First-principles data

NbWS2Se2 [P-6m2], +3% biaxial strain in the (0001) plane, other dimensions held by r²SCAN -> calculated band gap E_g 0.00 eV
Ga2AlSbAs2 [I-4m2, #119] by TPSS -> calculated band gap E_g 0.36 eV